Calculated properties

## Mg₂GeSiN₄ (Pmn2₁)
DFT (r2SCAN) results
compression modulus: 174 GPa

## Fe₃NiP₂ (P6̄2m), double counting: fixed, bands: r2scan, kelvin: 600
r2SCAN+DMFT at 600 K with a fixed double counting, paramagnetic results
charge gap of the paramagnetic DMFT solution: 0.0 eV
largest long-lived local moment along one axis in paramagnetic DMFT: 1.00 Bohr magnetons
largest equal-time local moment along one axis in DMFT: 1.95 Bohr magnetons

## CaPd₇ (Fm3̄m)
MS2 results
remark: the magnetic order is undecided
total magnetic moment per atom: 0.16 μB/atom

## LaMg₃(CN₂)₂F₅ (Cm)
hybrid DFT (HSE06) results
calculated band-gap energy: 4.90 eV

## Ca4AsCl5 (C2/m)
DFT (r2SCAN) results
formation energy from the elements: -2.43 eV atom⁻¹

## Cu2Sb-type manganese aluminum germanide
DFT (r2SCAN) results
total magnetic moment per atom: 0.79 μB/atom
experiment: saturation moment per atom 0.567 μB (Cu2Sb type, spontaneous moment)

## MgSnP₂ (I4̄2d)
r2SCAN+rVV10 results
atomic volume: 24.8 Å3/atom

## aluminum selenide (R3̄c), (0001) slab
DFT (r2SCAN) results
surface formation energy: 0.16 J/m2

## Dy₃Co₃Cu (Cmcm)
DFT (r2SCAN) results
atomic volume: 18.3 Å3/atom

## Sr₃CdS₄ (Pmmm), (102) slab
DFT (r2SCAN) results
IP: 4.81 eV

## Nb₃Ir (Pm3̄n), (210) slab
DFT (r2SCAN) results
WF: 4.12 eV

## beta-silicon nitride
derived from diffusion Monte Carlo on cohesion (with LDA's fixed nodes) and from the RPA on formation and cohesion (on r2SCAN's orbitals) results
RPA underestimate of E_coh: 0.27 eV atom⁻¹

## SrSeO4 (I41/a)
DFT (r2SCAN) results
compression modulus: 77 GPa

## α-aluminum fluoride, (112̄6) slab
DFT (r2SCAN) results
surface formation energy: 1.14 J/m2

## Fe₆Co (R3̄m)
DFT (r2SCAN) results
formation energy from the elements: -0.07 eV atom⁻¹

## Cu₂CdBr₄ (I4̄2m)
r2SCAN+rVV10 results
calculated band-gap energy: 1.06 eV